DFT results

[PBEsol] CoNi2Si6 (Immm), (001) surface, 22.6 Å film: density of states within about 0.2 eV of the Fermi level = 0.160 states/eV per atom
[PBEsol] C11b Hf2Cu (001) surface, slab thickness = 5.6 Å: density of states within about 0.2 eV of the Fermi level = 2.321 states/eV per atom
[PBEsol] palladium (001) surface, slab thickness = 3.9 Å: density of states within about 0.2 eV of the Fermi level = 2.078 states/eV per atom
[r²SCAN+rVV10] TiMo2RuN2 (Imm2), (100) surface, 8.3 Å film: density of states within about 0.2 eV of the Fermi level = 0.528 states/eV per atom
[r2SCAN] hexagonal diamond tin (P6_3/mmc) (remark: doubtful): density of states within about 0.2 eV of the Fermi level = 0.021 states/eV per atom
[PBEsol] diruthenium phosphide (111) surface (Fm-3m), slab thickness = 12.7 Å: density of states within about 0.2 eV of the Fermi level = 1.274 states/eV per atom
[PBEsol] InGaSbBi (11-20) surface (R3m), slab thickness = 6.8 Å: density of states within about 0.2 eV of the Fermi level = 0.126 states/eV per atom
[PBEsol] MoSi2-type Au2Al: density of states within about 0.2 eV of the Fermi level = 0.236 states/eV per atom, mean Fermi velocity = 11.58 10⁵ m/s
[PBE+D3(BJ)] TaSnSe4 (P2/m), two-dimensional (2D) nanosheet, 1 ML: density of states within about 0.2 eV of the Fermi level = 0.425 states/eV per atom
[r2SCAN] orthorhombic tungsten diphosphide (010) surface, slab thickness = 11.1 Å: density of states within about 0.2 eV of the Fermi level = 0.320 states/eV per atom
[PBEsol] potassium hexafluororhodate(IV) (P-3m1): density of states within about 0.2 eV of the Fermi level = 0.786 states/eV per atom, spin polarisation near the Fermi level = -97.68 %, largest spin moment on one atom = 0.527 μB
[PBEsol] V4GaS8 (001) surface (F-43m), slab thickness = 14.4 Å: density of states within about 0.2 eV of the Fermi level = 0.527 states/eV per atom, spin polarisation near the Fermi level = 13.01 %, largest spin moment on one atom = 1.105 μB
[optB88-vdW] Ti2Cl3Br3 (R3), sheet, 2 layers: density of states within about 0.2 eV of the Fermi level = 0.751 states/eV per atom, spin polarisation near the Fermi level = 99.99 %, largest spin moment on one atom = 0.914 μB
[r2SCAN] hafnium carbide, thin film exposing the (001) face, thickness of about 12 Å, with substitution of the outermost Hf by V (remark: doubtful): density of states within about 0.2 eV of the Fermi level = 0.267 states/eV per atom
[LDA] MoAl5 (P6322), (10-10) surface, 4.2 Å film: density of states within about 0.2 eV of the Fermi level = 0.734 states/eV per atom
[LDA] NaCl-type lutetium bismuthide (001) surface, slab thickness = 9.2 Å: density of states within about 0.2 eV of the Fermi level = 0.162 states/eV per atom
[PBE] CoNiAl2 (Pmm2), (110) surface, 8.7 Å film: density of states within about 0.2 eV of the Fermi level = 0.872 states/eV per atom
[PBEsol] V2HfSi (Fm-3m), (110) surface, 6.5 Å film (remark: doubtful): density of states within about 0.2 eV of the Fermi level = 1.488 states/eV per atom
[r2SCAN] Cu5Zn2 (R-3m): density of states within about 0.2 eV of the Fermi level = 0.276 states/eV per atom
[PBE] C16 Zr2Ni (I4/mcm), (101) surface, 6.1 Å film: density of states within about 0.2 eV of the Fermi level = 1.270 states/eV per atom
[PBE] PdPb2Sn2 (P2/c) (remark: doubtful): density of states within about 0.2 eV of the Fermi level = 0.413 states/eV per atom
[LDA] Fe2Ni3 (Immm): density of states within about 0.2 eV of the Fermi level = 0.886 states/eV per atom, spin polarisation near the Fermi level = -61.07 %, largest spin moment on one atom = 2.654 μB
[PBEsol] SrNi2As2 (101) surface (I4/mmm), slab thickness = 7.6 Å: density of states within about 0.2 eV of the Fermi level = 0.591 states/eV per atom
[PBE] SnCu, thin film exposing the (10-10) face, thickness of about 7 Å, with substitution of the outermost Sn by Al (remark: doubtful): density of states within about 0.2 eV of the Fermi level = 0.383 states/eV per atom